{"formula": "CoIr₂Si₄", "sg": "No. 12", "case": "on the lattice of CoIr2Ge4", "xc": "r2SCAN", "magnetization M [μB per atom]": 0.07}